First-principles data

amorphous In-Ga-Zn oxide (In:Ga:Zn = 1:2:1), O atom (neighbours Ga at 1.82 Å (which has 4 O), Ga at 1.94 Å (5 O), In at 2.05 Å (5 O)), defect-free, quenched sample 7, 1 eV broadening, energy scale calibrated to ZnO's measured peak by r²SCAN with a full core hole (remark: such values missed their lab check; a learned potential made the glass) -> rising-edge energy at 0.25 Mb in the O K-edge absorption spectrum 532.35 eV, normalized first moment of the O K-edge XAS spectrum over 528–548 eV 538.85 eV, O K-edge NEXAFS peak position (1st of 3) 534.9 eV, energy position of oxygen K-edge XANES peak 2 of 3 537.9 eV, E_peak (O K-edge absorption, peak 3 of 3) 542.2 eV
In2O3 in the amorphous state, In atom (bonded to 4 O at 2.02 to 2.13 Å), defect-free, quenched sample 6 by LAK on r²SCAN geometries (remark: such values missed their lab check, which had only other elements; a learned potential made the glass) -> ¹¹⁵In quadrupole coupling C_Q (eQV_zz/h) 175 MHz
amorphous Ga-Zn-O with Ga:Zn = 1:5, nearest metal to an H on metal at an O vacancy holding two H (charge 0) by HSE06 ΔSCF on r²SCAN geometries (remark: not checked against measurements; a learned potential made the glass; most sites include a lasting rearrangement of the glass) -> shift in Zn 2p core-electron binding energy (ΔCEBE) from the Zn average of the film without defects, maximum of 10 zinc sites 0.70 eV, 1σ scatter in ΔEB(Zn 2p) over 10 sites where the atom is Zn 0.34 eV
a regular Si-Si bond with added H and OH near the interface of SiO2 on Si0.5Ge0.5(001) strained to Si, 1.6 Å into the Si0.5Ge0.5 from interface 1 by DFT-HSE06 (remark: one site in one model; its rebonding leaves an atom further out short of a bond; its depth differs with its charge) -> total spin moment in charge state +1 1 μB, largest Hirshfeld atomic magnetic moment, on Ge, in charge state +1 0.52 μB
substitutional S on the O site near the interface of amorphous HfO2 on monolayer MoS2, 1.4 Å into the amorphous HfO2 from interface 2, at a site bonded to 3 Hf, Fermi level at the VBM of monolayer MoS2, against orthorhombic S8 and O2 molecules by r²SCAN+rVV10 (remark: one site in one model; includes a wider rearrangement of the stack; its depth differs with its charge; not checked against measurements) -> ΔEf, charge state +4 -0.81 eV
amorphous Ga-Zn-O with Ga:Zn = 1:1, O atom (neighbours Ga at 1.87 Å (which has 4 O), Ga at 1.90 Å (3 O), Zn at 2.05 Å (4 O); 2.06 Å from the defect) at an O vacancy (charge 0; the missing O was bonded to 2 Ga and 1 Zn; nearest metals Ga at 1.4 Å, Zn at 1.9 Å, Ga at 2.0 Å, Ga at 3.3 Å and Ga at 3.4 Å) by r²SCAN with a full core hole (remark: such values missed their lab check; a learned potential made the glass) -> O K-edge NEXAFS onset shift referenced to the same atom without the defect -0.66 eV, shift of the intensity-weighted mean energy of the O K-edge absorption vs. the same atom with the defect absent -0.37 eV
HF-induced splitting of Hf(OH)F2-OHf(OH)3 (HfO2 model cluster) at its Hf–O bond with H3O⁺ as co-reactant under aqueous conditions, 3 further explicit waters, etchant at 1 mol/L, its parts already together, a path on which the metal first binds the new group by PBE0-D3(BJ)/SMD//B3LYP-D4 (remark: this method missed its lab check; the metal has fewer neighbors than in many solids, so may react far more easily than its film; the metal may hold too few waters; ωB97M-V's barriers on metals are below measured ones; forms with a further bridge, which can be much lower, were left out) -> Gibbs free energy barrier at 25 °C (largest rise from the reactants or any preceding minimum) 63.2 kJ mol⁻¹, log10(k_Eyring/s⁻¹) per bond at 25 °C with 1 mol/L pre-associated etchant 1.7
amorphous multicomponent oxide with In, Ga and Zn cations in a mole ratio of 2:1:3, O atom (bonded to 2 In and 1 Zn; 3.97 Å from the defect) at an O vacancy holding one H (charge +1; as H on metal; the missing O was bonded to 1 In, 1 Ga and 1 Zn; nearest metals Zn at 1.9 Å, In at 2.2 Å, In at 3.0 Å, Zn at 3.1 Å and Zn at 3.1 Å) by DFT-r2SCAN (remark: such values missed their lab check; a learned potential made the glass; includes a lasting rearrangement of the glass) -> oxygen-17 quadrupolar coupling C_Q 4.64 MHz, quadrupolar asymmetry parameter ηQ 0.42
monoclinic ZrO2(-111) hydroxylated to 4.5 bridged OH groups/nm², N atom (in C7H12NOZr; bonded to 2 C and Zr, and to Zr of the surface) of the adsorbed product of the step O-Zr(C5H5)(NMe2)2* + H2O → O-Zr(C5H5)(NMe2)(OH)* + HNMe2 (earlier: ZrCp(NMe2)3 binds at O-H and loses NMe2 as HNMe2), coverage 0.75 per nm² by PBEsol ΔSCF on r²SCAN+rVV10 geometries (remark: not checked against measurements; the product may have lower forms) -> N 1s chemical shift relative to N bonded to 2 C and Zr in gaseous cyclopentadienyltris(dimethylamido)zirconium, averaged over 3 such atoms -0.15 eV
amorphous In-Zn-O with In:Zn = 1:5, Zn atom (neighbours O at 1.92, 1.96 and 1.97 Å; nearest metal Zn at 2.91 Å; 4.09 Å from the defect) at an O vacancy holding one H (charge 0; as H on metal; the missing O was bonded to 1 In and 3 Zn; nearest metals Zn at 1.9 Å, Zn at 2.2 Å, Zn at 2.2 Å, In at 2.7 Å and Zn at 3.1 Å) by DFT-r2SCAN (remark: a learned potential made the glass; it may ionize in a larger cell; this form is never the stable one in HSE06) -> s-like net spin within the atom's PAW radius 0.035 electrons, p-projected spin density integrated over the atomic PAW sphere 0.036 electrons, spin-up minus spin-down d occupation in the atom's PAW sphere 0.008 electrons
interstitial O near the interface of SiO2 on the polar faces of 4H-SiC, 4.6 Å into the 4H-SiC from interface 1, the Si face, (0001), of 4H-SiC against SiO2, bonded to 1 C + 1 Si at charge 0, bonded to 3 Si at charge -2 by DFT-HSE06 (remark: one site in one model; a metastable level; a charge may be bound only by the small cell; this method missed its lab check; includes rebonding) -> fixed-geometry -2 → -1 level above the valence-band edge of 4H-SiC 0.69 eV, relaxation energy after the vertical transition from charge -2 to -1 1.67 eV, 1D configuration coordinate offset ΔQ, charge states -1/-2 7.8 amu^½ Å
(111) surface of BaF2, reaction Ba* + 2 F* + 2 HNMe2(g) → Ba vacancy + Ba(NMe2)2(g) + 2 HF(g) at a top Ba atom (originally bonded to 7 F), 1.48 nm² cell by RPBE//r²SCAN+rVV10 (remark: r2SCAN+rVV10 missed its lab check on which materials etch) -> ΔE_rxn per atom removed (overall reaction) 7.72 eV
molybdenum monocarbide in P-6m2, #187, solute Bi atoms, rich limits set by the pure elements or spontaneous vacancies, ignoring other compounds by PBEsol on r²SCAN geometries (remark: the same calculation in r2SCAN missed its lab check) -> Q (V_C mechanism, equilibrium, Mo-rich, from the most stable site) 6.77 eV, equilibrium activation energy Q for diffusion via C vacancies in the C-rich limit, measured from its lowest-energy site 8.12 eV
amorphous In-Ga-O with In:Ga = 3:1, In atom (neighbours O at 2.08, 2.12, 2.15, 2.20 and 2.43 Å; nearest metal Ga at 3.12 Å; 2.33 Å from the defect) at an O vacancy with one H 2.6 Å away (charge 0; as H on metal; the missing O was bonded to 2 In and 1 Ga; the metals nearest to the vacant site are Ga at 1.9 Å, In at 2.3 Å, In at 2.3 Å, Ga at 3.0 Å and In at 3.4 Å) by DFT-r2SCAN (remark: a learned potential made the glass; this form is never the stable one in HSE06) -> s-like net spin within the atom's PAW radius 0.007 electrons, p-projected spin density integrated over the atomic PAW sphere 0.006 electrons, spin-up minus spin-down d occupation in the atom's PAW sphere 0.003 electrons
Hf0.5Zr0.5O2 + 18.8 at.% Ho (cation basis), orthorhombic Pbca, antipolar, with 4.69% of O sites empty to balance the dopant charge, stress-free, one quasi-random Hf13Zr13Ho6O61 cell by DFT-PBEsol (remark: not checked against measurements; the antipolar phase is strongly distorted; a more distorted form of the stress-free antipolar phase is lower) -> min(apc, bpc, cpc) 5.090 Å, intermediate pseudocubic lattice parameter 5.135 Å, largest pseudocubic lattice parameter 5.211 Å
the gas-phase protolysis WBr5 + PH3 → W(PH2)Br4 + HBr by transition-state theory with Eckart tunneling on ωB97M-V//ωB97X-D3(BJ) (remark: this method missed its lab check on rates; strong spin-orbit coupling is left out) -> log₁₀[k∞(100 °C)/(cm³ molec⁻¹ s⁻¹)] -23.7, log₁₀[k∞(200 °C)/(cm³ molec⁻¹ s⁻¹)] -21.7, log₁₀[k∞(300 °C)/(cm³ molec⁻¹ s⁻¹)] -20.3, log₁₀[k∞(400 °C)/(cm³ molec⁻¹ s⁻¹)] -19.4
an adlayer of HCOO on Rh(100), 1.16 nm² cell by r²SCAN+rVV10//rev-vdW-DF2 -> integral formation energy per adsorbate at 0.9 nm⁻² coverage, vs. H2O(g), CH4(g) and H2(g) 1.09 eV, integral formation energy per adsorbate at 2.6 nm⁻² coverage, vs. H2O(g), CH4(g) and H2(g) 1.06 eV, integral formation energy per adsorbate at 4.3 nm⁻² coverage, vs. H2O(g), CH4(g) and H2(g) 1.04 eV, integral formation energy per adsorbate at 5.2 nm⁻² coverage, vs. H2O(g), CH4(g) and H2(g) 1.03 eV, integral formation energy per adsorbate at 6.9 nm⁻² coverage, vs. H2O(g), CH4(g) and H2(g) 1.06 eV, integral formation energy per adsorbate at 7.7 nm⁻² coverage, vs. H2O(g), CH4(g) and H2(g) 1.37 eV
GeS2 in the amorphous state, reaction S-S + H2O → S-OH + H-S of one molecule with one S-S bond, at one 2.02 Å bond picked as typical, with the attacked S bonded to 1 S and 1 Ge, and the leaving S to 1 S and 1 Ge at an angle of 105° to the bond, in the product by r²SCAN+rVV10 (remark: a learned potential made the glass) -> distance d between the S at the site of attack and the leaving S 2.98 Å, distance of the molecule's oxygen atom from the attacked sulfur atom 1.67 Å, d(O_molecule–H_transferred) 4.82 Å, S(leaving)–H(transferred) distance 1.36 Å
clean (110) facet of In0.5Ga0.5As, etch step *InF + HF(g) → *InF-F + H (on 1 As) (HF splitting its H-F bond; once the site has reacted with 1 HF), 1.46 nm² cell by rev-vdW-DF2//r²SCAN+rVV10 (remark: not checked against measurements; a higher saddle may lie on the way; other bonds change too; the alloy is an ordered stand-in; the product isn't quite the equation's; the saddle covers only a later part of the step; the saddle covers only part of the step) -> backward barrier 0.40 eV
cobalt in Fm-3m, #225, freestanding 1.1 nm (110) film, 9 atomic layers by DFT-PBEsol (remark: a lower magnetic state may have been missed) -> g(EF), electronic density of states per atom at the Fermi level 1.18 states/(eV atom)
am-HfO2 with a surface OH concentration of 6.7 per nm², surface Hf atom (bonded to 6 O, and to O of the adsorbate; 3.1 Å below the adsorbate-free surface's top heavy atom) beside reacted BuPO3H2 (split into C4H10O3P (on Hf) and H (on O)), coverage 0.42 per nm² by r²SCAN+rVV10 (remark: one small patch, and a learned potential made the glass; other products may be lower) -> Hf-O bond length (min) 2.06 Å, maximum Hf–O bond length 2.28 Å, surface–adsorbate Hf–O bond length 2.06 Å
aluminum nitride, Hf–S complex (HfAl–SN), charge 0, spin 1, about C3v symmetry, nucleus: Hf with 4 N at 2.10 to 2.45 Å and 1 S at 2.40 Å, part of the defect and with the most spin by PBEsol on HSE06 geometries -> Voronoi spin population of the atom 0.801 electrons
the reaction Hf(NH3)F* → HfF* + NH3* on Hf/N-terminated HfN(100) by optB88-vdW//rev-vdW-DF2 (remark: the same calculation in rev-vdW-DF2 missed its lab check) -> transition-state energy relative to the adsorbed reactant 0.83 eV
Mo(110), with half a layer of O in threefold hollows (2×1), C atom (in C8H21N2Si; bonded to 2 H, N and C; one of 4 alike) of reacted SiH2(NEt2)2 (split into C8H21N2Si (on O) and H (on Mo)), coverage 0.55 per nm² by r²SCAN on r²SCAN+rVV10 geometries (remark: other products may be lower) -> atoms-in-molecules (AIM) charge on C in the ground state 0.37 e, QTAIM charge of C in the presence of the core hole, including the hole's charge -0.73 e, Bader electron gain ΔN of the adsorbate in response to core ionization (overestimates the transferred charge) 0.23, max–min spread in initial-state C 1s chemical shifts among like atoms 0.35 eV
sinoite (disilicon dinitride oxide), substitutional Sc impurity at the Si site (ScSi), charge +1, spin 1, about C1 symmetry, nucleus: Si with 1 O at 1.59 Å and 3 N at 1.70 to 1.73 Å, 4.38 Å from the atom with the most spin by DFT-HSE06 (remark: the isotropic part lacks core polarization) -> ²⁹Si HFC Axx (principal value of smallest magnitude) 12.8 MHz, ²⁹Si principal hyperfine coupling constant (intermediate in magnitude) 13.2 MHz, largest-magnitude principal component of A(²⁹Si) 13.5 MHz
amorphous SiO2 with 4.1 OH per nm², reaction O-H* + O-Al(OH)2* → (O)2Al(OH)* + H2O (condensation; following O-H* + AlMe3 → O-AlMe2* + CH4 and then O-AlMe2* + H2O → O-AlMe(OH)* + CH4 and then O-AlMe(OH)* + H2O → O-Al(OH)2* + CH4; the grafted Al is bonded to one O and one OH of the surface), 1.45 nm² cell by HSE06-D3(BJ)//r²SCAN+rVV10 (remark: not checked against measurements; one patch of a glass that a learned potential made) -> activation energy Ea 0.61 eV, reverse activation barrier Ea,r with respect to the adsorbed products 0.59 eV, overall Ea (max. rise from any state to a later state, incl. desorption) 1.50 eV
4H-silicon carbide, As–vacancy complex (AsSi–VSi), on the quasi-cubic site of Si and the quasi-cubic site of Si, net spin 2 μB at charge -1 and 1 μB at charge -2 by DFT-r2SCAN (remark: the spin is unsure; such values missed their lab check) -> FWHM at 0 K of the luminescence from hole capture by a centre of charge -2 0.36 eV
reaction Al(C2H5)3* → Al(C2H5)2* + C2H5* on Al-terminated γ-TiAl(110) precovered with 8.8 Cl per nm², 1.37 nm² cell by harmonic transition-state theory on rev-vdW-DF2 (remark: this method missed its lab check on clean surfaces' barriers; the surface itself rearranges; counts from the reactant's rearranged layer; the top may be too high, as its layer is in a higher form than the reactant's; the search may have missed a lower arrangement of the layer; may include a further rebuilding of the surface; the layer is metastable; any barrier to entering the layer is left out; may be too fast, as any rise to the separated fragments isn't counted) -> log10 of the reactive uptake coefficient at 300 °C, excluding site blocking by the layer -4.9
gallium nitride, Al–Be complex (AlGa–BeGa), net spin 1 μB at charge 0 and 0 μB at charge -1 by DFT-HSE06 (remark: from an extrapolated curve; such barriers missed their lab check, and real ones can be far lower) -> activation barrier for capture of an electron at charge 0, Marcus model 0.71 eV, classical barrier for hole capture at charge state -1 (configuration-coordinate diagram) 0.09 eV, Marcus barrier height for hole trapping at the defect with charge -1 0.09 eV
Ti(CH3CH(CH3)O)4 adsorbed on Si-terminated C54-TiSi2(111) precovered with 4.4 I per nm², 1.82 nm² cell by rev-vdW-DF2 (remark: this method missed its lab check on clean surfaces; it binds differently on the clean surface) -> ΔΔE_ads vs. clean surface (positive = weaker binding) 1.16 eV
silicon, In–Cr complex (In_Si–Cr_i), in its lowest form at each charge by DFT-HSE06 -> relaxation volume of the defect with charge 0 19.0 Å3, dE_f/dε for biaxial strain in the (001) plane, tension positive, q = 0 -146 meV/%, strain sensitivity of the defect formation energy under [110] uniaxial tensile stress, signed minimum over orientations (q = 0) -79 meV/%, dE_f/dε for uniaxial stress ∥ [110] (ε > 0 in tension, q = 0, max. over orientations) -58 meV/%
Ti2AlC in P63/mmc, #194, Rh diffusing by the vacancy mechanism, on Al's site, paired with a vacancy of Al by DFT-r2SCAN (remark: not checked against measurements; activation energies built on it missed their lab check) -> in-plane migration barrier, (001) plane 0.92 eV, maximum saddle-point energy of the dopant-moving jumps, with the lowest dopant–vacancy pair as zero 0.36 eV